First-principles data

crystal; symmetry; system; theory; remark; result
densified a-SiO2; -; one He atom, at one cell's bottleneck, in a ring of 8 Si and 8 O atoms, centred 1.91 Å from the nearest atom of the undisturbed glass, closest contact He to O 2.16 Å; transition-state theory on r2SCAN+rVV10; "not checked against measurements; the glass is a bond-switching model; uncertain by an order of magnitude or more; a real film may be far more permeable"; "log₁₀ gas permeability in mol·m/(m²·s·Pa), that cell, dilute limit, 25 °C -22.4; log₁₀ gas permeability in mol·m/(m²·s·Pa), that cell, dilute limit, 200 °C -19.0; log₁₀ gas permeability in mol·m/(m²·s·Pa), that cell, dilute limit, 400 °C -17.3; log₁₀ gas permeability in mol·m/(m²·s·Pa), that cell, dilute limit, 900 °C -15.5"
bare TiN(100); -; "bis(ethylcyclopentadienyl)ruthenium adsorbed on a full inhibitor layer of 3-hexyne (bound by hexyne → C6H9* + ½ H2; 2.8 per nm²), less one molecule per cell,, 1.78 nm² cell"; transition-state theory on optB88-vdW//r2SCAN+rVV10; "not checked against measurements; its electronic state is in doubt; with estimated vibrations"; "Arrhenius activation energy Ea,des for desorption of the intact molecule, T = 250 °C 1.12 eV; log10 of the first-order rate constant for molecular desorption in s⁻¹ at 150 °C 4.9; log10 of the first-order rate constant for molecular desorption in s⁻¹ at 250 °C 7.5; log10 of the first-order rate constant for molecular desorption in s⁻¹ at 350 °C 9.2"
a shorted capacitor of tetragonal (P4mm) PbTiO3 (001) between RuO2-ended SrRuO3(001) electrodes; -; 17 cation planes thick, ending in PbO, cubic perovskite SrRuO3 strained to fit the film, abrupt single-domain model, with Ba in place of all the outermost cations at its top interface; LDA on r2SCAN+rVV10 geometries; "not checked against measurements; carriers spilled into the film in r2SCAN+rVV10, so barriers and fields reflect a pinned band edge, not the interface; sensitive to spin; a band edge is near the Fermi level in r2SCAN+rVV10, so carriers may spill into the film; such voltages were far off in lab checks, mostly with the wrong sign"; built-in potential Vbi (n-type Schottky barrier at the top electrode minus that at the bottom, at D = 0) -0.02 V
diamond cubic Si; Fd-3m; interstitial Zn, charge +1, spin 1/2, about Td symmetry, nucleus: Si with 4 Si at 2.35 to 2.36 Å, 4.83 Å from the atom with the most spin, mean of 4 alike; PBEsol on HSE06 geometries; probably depends on the cell's size; spin density integrated over the atom's Voronoi cell 0.039 electrons
amorphous La2Si2O7; -; reaction Si-O + H2O → Si-OH + H-O of one molecule with one Si-O bond, at one 1.62 Å bond picked for a low product, with the attacked Si bonded to 4 O, and the leaving O to 1 Si and 2 La at angles of 100° and 145° to the bond; r2SCAN on r2SCAN+rVV10 geometries; "not checked against measurements; a learned potential made the glass; other bonds change too; the search is unsure in glasses with a metal"; initial-state energy (molecule next to the bond) referenced to the free gas and the bare glass -0.34 eV
fluorinated anatase TiO2(101), with 10.3 F per nm²; -; ligand transfer F* + SiCl2(CH3)2 → Cl* + SiFCl(CH3)2, which hands Cl to a top Ti atom (originally bonded to 4 O and 2 F), 1.16 nm² cell; r2SCAN+rVV10; "this method missed its lab check on barriers; includes a rearrangement after desorption"; overall barrier including desorption (largest rise from any state to a later one) 1.27 eV
wurtzite AlN; P63mc; As on Al's site, charge -2, As relaxed off the site, no free-carrier scattering, 1e20 defects/cm³; HSE06 (partly with r2SCAN force constants) + T-matrix and Boltzmann transport; "the same calculation in r2SCAN missed its lab check on dopants that give free carriers; the defect's scattering is probably a little low; from a small supercell, whose images affect the defect strongly"; "⟨τph-def⁻¹⟩ at 2 THz (IFC perturbation only) 3.0 ns⁻¹; ⟨τph-def⁻¹⟩ at 3 THz (IFC perturbation only) 39 ns⁻¹; ⟨τph-def⁻¹⟩ at 4 THz (IFC perturbation only) 190 ns⁻¹; ⟨τph-def⁻¹⟩ at 6 THz (IFC perturbation only) 160 ns⁻¹; ⟨τph-def⁻¹⟩ at 8 THz (IFC perturbation only) 190 ns⁻¹; ⟨τph-def⁻¹⟩ at 12 THz (IFC perturbation only) 160 ns⁻¹"
aminated m-HfO2(001) with 3.8 bridging NH2 and 3.8 bridging OH per nm²; -; etch step HF(g) → F (on 1 Hf) + H (on 1 O) (HF splitting its H-F bond, starting over Hf and O), 1.06 nm² cell; ωB97M-V//r2SCAN+rVV10; "not checked against measurements; the surface is metastable, as it has a lower form"; "product energy with respect to the separated reactants -1.32 eV; reaction energy ΔE for the same dissociation step (most stable product found relative to the isolated reactants, possibly bonded differently than in the equation) -1.51 eV"
the reaction Ru(C2H5)Cl(CO)3* → Ru(C2H4)Cl(CO)3* + H* on Ru(0001); -; -; harmonic transition-state theory on RPBE//rev-vdW-DF2; "a ligand is bound by another atom than usual; further bonds break past the saddle"; "log10(k1/s⁻¹), forward step, T = 200 °C -0.2; log10(k1/s⁻¹), forward step, T = 300 °C 2.1; log10(k1/s⁻¹), forward step, T = 400 °C 3.7; lg(k_rev/s⁻¹) at 300 °C, site-normalised, unit coverages -0.7"
Br-adsorbed Ag(100) (θ = 12.0 Br/nm², initially adsorbate-free surface); -; 1.33 nm² cell; r2SCAN+rVV10; a rebuilt layer, which a real surface needn't reach; "mean Bader charge before the modification, lifted surface Ag bonded to 4 Br of the added atoms -0.02 e; Bader charge after modification (mean), lifted surface Ag bonded to 4 added Br 0.48 e; average length of the intact Ag–Ag back bonds before surface modification, for a lifted surface Ag that binds 4 added Br 2.883 Å; average length of the intact Ag–Ag back bonds after surface modification, for a lifted surface Ag bonded to 4 added Br 3.047 Å"
cobalt disilicide (CoSi2); Fm-3m; B_Si defect; DFT (r2SCAN); not checked against measurements; "E_f − E_f,min for B sites, Co-rich limit bounded by zero native defect formation energy 0.80 eV; E_f − E_f,min for B sites, Si-rich limit bounded by zero native defect formation energy 2.21 eV; formation energy relative to the most stable B site, at the midpoint of the chemical potential range 1.51 eV"
AlCl3 + SiH2Cl2 → Al(SiHCl2)Cl2 + HCl (silylation, gas phase); -; -; r2SCAN-D4//ωB97X-D3(BJ); "not checked against measurements; the saddle lies below the separated products"; activation enthalpy ΔH‡ at 298 K for the singlet pathway from isolated reactants 143.4 kJ mol⁻¹
aluminum impurity at the CSL Σ5 (310)[001] symmetric tilt boundary in fcc rhodium; -; one solute atom per 0.91 nm²; DFT (r2SCAN); only its sign was checked against measurements; "Rice-Wang change in work of separation per solute atom, solute left in its as-cleaved position (negative if embrittling) 0.09 eV; ΔW_sep (solute at its as-cleaved surface site) 0.02 J m⁻²"
gas-phase dissociative electron attachment e⁻ + ZrCl2(OtBu) → ZrCl2⁻ + OtBu; -; -; ωB97M-V//ωB97X-D3(BJ); not checked against measurements; thermochemical threshold Eth(0 K) 3.84 eV
the gas-phase dissociation Ge(OH)(hfac) → Ge(hfac) + OH; -; hfac: hexafluoroacetylacetonato; B2GP-PLYP-D3(BJ)//ωB97X-D3(BJ); not checked against measurements; bond dissociation energy (BDE) at 0 K 3.85 eV
WOF4* + H* → WOF3* + HF* on Si-terminated tetragonal WSi2(112); -; -; RPBE//rev-vdW-DF2; -; barrier height from the separately adsorbed reactants 1.77 eV